First-principles data

crystal, space group, method, volume-normalized absorption cross section of a small nanosphere in water (400–700 nm) [μm²/μm³], volume-normalized absorption cross section of a small nanosphere in water (700–1350 nm) [μm²/μm³]
tetragonal Sr₂Cu₃AgAs₄, P-4m2, r2SCAN, 17, 11
orthorhombic La₆YAg₅, Cmmm, r2SCAN, 27, 5.2
tetragonal SrLaMnO₄, I4mm, r2SCAN+U, 7.1, 7.1
tetragonal NdScSi, I4/mmm, r2SCAN, 17, 4.5
monoclinic Sr₂Pd₂Al, C2/c, r2SCAN, 33, 4.7
Sc2CAs, P63/mmc, r2SCAN, 23, 6.6
hexagonal Zr₄InC₂Se, P-6m2, r2SCAN, 17, 5.8
tetragonal SrRuGe₃, I4mm, r2SCAN, 20, 4.4
NiCu, P-6m2, r2SCAN, 17, 4.3
tetragonal MgPd₇Sb₂, I4/mmm, r2SCAN, 18, 5.1
Pd4CuIn, C2/m, r2SCAN, 22, 5.3
monoclinic Ba₂Pt₆GaSb, C2/m, r2SCAN, 17, 5.7
tetragonal La₂AgZn₄In₃, P-4m2, r2SCAN, 17, 6.0
tetragonal Pd₅GaAs, P4/mmm, r2SCAN, 16, 2.9
monoclinic Y₆Si₂SbSe₃, C2/m, r2SCAN+rVV10, 15, 5.5
tetragonal Ru₂Be₃, P4/mbm, r2SCAN, 11, 3.2
tetragonal MoPd₄Pt₄, I4/mmm, r2SCAN, 8.7, 2.1
hexagonal YRh₂B, P6₂22, r2SCAN, 14, 6.0
orthorhombic Ca₃Ga₂, Immm, r2SCAN, 29, 6.2
orthorhombic YAg₂Sn, Pmmn, r2SCAN, 19, 5.1
monoclinic Ba₂PtSb₂, C2/m, r2SCAN+rVV10, 17, 6.3
cubic LaPt₄Bi₁₂, Im-3, r2SCAN+rVV10, 14, 4.1
cubic La₂Rh₆B, Fm-3m, r2SCAN, 18, 5.8
tetragonal Sc₂ZrCu, P4/mmm, r2SCAN, 21, 5.7